DFT results

DFT-PBEsol gives hexagonal AgIrMg4Ge2 in P-6m2 a lowest optical phonon at the zone centre (negative if imaginary) of 18.96 cm⁻¹.
As measured, InCuSe2 (I-42d) has a thermal conductivity of 3.7 W/(m K) (298 K). As measured, InCuSe2 (chalcopyrite, I-42d) has a thermal conductivity of 3.7 W/(m K) (300 K). DFT-PBEsol gives CuAu-type InCuSe2 a lowest optical phonon at the zone centre (negative if imaginary) of 50.70 cm⁻¹, a mean lattice thermal conductivity at 300 K of 8.472 W/(m K), a lattice thermal conductivity across the c axis at 300 K of 8.799 W/(m K), a lattice thermal conductivity along the c axis at 300 K of 7.817 W/(m K) and a mean lattice thermal conductivity at 300 K with a single isotope of each element of 8.554 W/(m K).
hybrid DFT (HSE06) predicts that tetragonal InAg2MgBa in I-4m2 has a lowest optical phonon at the zone centre (negative if imaginary) of 69.49 cm⁻¹.
hybrid DFT (HSE06) gives trigonal CdNa2STe in P3m1 (strained +2.25% in shear between [1-100] and [0001]) a lowest optical phonon at the zone centre (negative if imaginary) of 72.10 cm⁻¹.
HSE12s predicts that alpha-IrV in Cmmm has a lowest optical phonon at the zone centre (negative if imaginary) of 133.5 cm⁻¹.
DFT-PBEsol gives monoclinic Ca6S5Se in C2/m (P = 4 GPa) a lowest optical phonon at the zone centre (negative if imaginary) of 131.8 cm⁻¹, a mean electronic relative permittivity of 5.500 and a long-wavelength refractive index (mean over directions) of 2.345.
N12 predicts that tetragonal Ni2TaSi2 in I4/mmm has a lowest optical phonon at the zone centre (negative if imaginary) of 135.6 cm⁻¹.
BEEF-vdW gives NiSn in P213 a lowest optical phonon at the zone centre (negative if imaginary) of 61.97 cm⁻¹.
PET-OMAD-S+D3(BJ) (machine-learned potential) gives rhombohedral ZrOHI in R-3m (P = 4 GPa) a lowest optical phonon at the zone centre (negative if imaginary) of 64.35 cm⁻¹.
hybrid DFT (HSE06) gives tetragonal Al2InMn in I4/mmm a lowest optical phonon at the zone centre (negative if imaginary) of 100.3 cm⁻¹.
PET-OMAD-S (machine-learned potential) predicts that orthorhombic GeS2 in Fdd2 (uniaxial ε_[010] = +1.6%, ε_⊥ = 0) has a lowest optical phonon at the zone centre (negative if imaginary) of 39.63 cm⁻¹.
DFT (r2SCAN) predicts that Ba4SbICl4 in Cm (+1.5% uniaxial strain along [010], other dimensions held) has a lowest optical phonon at the zone centre (negative if imaginary) of 37.41 cm⁻¹, a mean electronic relative permittivity of 3.824 and a long-wavelength refractive index (mean over directions) of 1.955.